compound & case & theory & remark & infrared intensity gained (per cell, as that of one line of the same height) [km/mol] \\
\hline
OH-terminated α-cristobalite SiO$_2$(101) with 4.9 single Si-OH groups per nm² & gain peak (mostly the Si-O stretch of O bonded to Hf and Si) in the infrared difference spectrum (after less before, reacting groups only, field normal to the surface, 20 cm-1 line width) of the step Hf-O-H* + Zr(NMe2)4 → Hf-O-Zr(NMe2)3* + HNMe2 (earlier: HfCl4 binds at O-H and loses Cl as HCl, then H2O replaces the grafted group's Cl with OH, releasing HCl (three times)), slab model with a cell area of 1.6 nm² & r²SCAN+rVV10 & not checked against measurements; the product may have lower forms & 25 \\